compound  space group  system  theory  remark  E_form [eV/atom]  measured
Y4P3Bi  Cmmm  -  MS-PBEl  doubtful: it includes the strain energy of another functional's geometry  -1.48  -
U2Pd2Sn  P4/mbm  -  PET-OMat-S (machine-learned potential)  -  -0.27  -
GaBr2I  P6_3/mmc  -  r²SCAN+rVV10  doubtful: it includes the strain energy of another functional's geometry  -0.46  -
Pb2CaNP  P4/mmm  -  DFT-PBEsol  -  0.01  -
Ge9C  I-4  -  DFT-PBEsol  -  0.16  -
PtCo2Ni2Al5  R3m  -  DFT-r2SCAN  doubtful: it includes the strain energy of another functional's geometry  -0.71  -
Pd3Au2Ga2  C2/m  -  PET-OMat-S (machine-learned potential)  -  -0.40  -
Cr5Al  C2/m  -  DFT-HSE06  -  0.82  -
HfSnSe4  C2/m  -  TM  doubtful: it includes the strain energy of another functional's geometry  -0.86  -
RhFe  I4_1/amd  -  optPBE-vdW  -  0.01  -
Ca2Rh3Zn  R-3m  -  DFT (LDA)  doubtful: it includes the strain energy of another functional's geometry  -0.47  -
Au2Ag6Bi  Immm  -  r²SCAN+SOC  doubtful: it includes the strain energy of another functional's geometry  0.05  -
Mg3WAu12  P4/mmm  -  TPSS  doubtful: it includes the strain energy of another functional's geometry  -0.10  -
V2Pt2S6TeSe  P1  spins ferromagnetic  DFT-r2SCAN  doubtful: it includes the strain energy of another functional's geometry  -0.66  -
Co7NiGe4  C2/m  -  DFT-HSE06  doubtful: the cell isn't fully relaxed  -0.10  -
Ru2Rh4CoCu  C222  -  DFT-r2SCAN  doubtful: it includes the strain energy of another functional's geometry  0.12  -
In3GaAs2Sb2  Amm2  -  DFT-PBEsol  -  -0.11  -
Sr2PtH4  I4/mmm  -  DFT-PBEsol  -  -0.63  -
Zn4MnSe4Te  I-4  -  DFT (LDA)  -  -0.47  -
TiMo2SiN2  P4mm  -  TM  -  -0.32  -
PtSn4S10  P-3m1  -  DFT-HSE06  doubtful: it includes the strain energy of another functional's geometry  -0.39  -
HgPb3S3Se  Pmmm  -  r²SCAN+rVV10  doubtful: it includes the strain energy of another functional's geometry  -0.52  -
Nb5Cr4  I4/mmm  -  SevenNet-0 (machine-learned potential)  -  0.13  -
AlB2-type TiB2  P6/mmm  -  DFT (LDA)  -  -1.18  formation enthalpy = -323.8 kJ/mol (298 K)
Be3Zn3Se5Te  P3m1  -  SevenNet-0 (machine-learned potential)  -  -0.65  -
double perovskite Ba2ZnMoO6  -  -  DFT-PBEsol  -  -2.48  -
Hf3GaN2  Immm  -  DFT-HSE06  doubtful: it includes the strain energy of another functional's geometry  -1.08  -
MgHg4S4Te  I-4m2  -  MS2  doubtful: it includes the strain energy of another functional's geometry  -0.39  -
CdBe3Se2Te2  R3m  -  r²SCAN+rVV10  doubtful: it includes the strain energy of another functional's geometry  -0.60  -
P4Te3  R-3m  -  r²SCAN+rVV10  -  0.27  -
UPdAu4  F-43m  -  mBEEF  -  -0.03  -
SnH3BCl5NSi  P2_1/m  -  MACE-MPA-0+D3(BJ) (machine-learned potential)  -  -0.78  -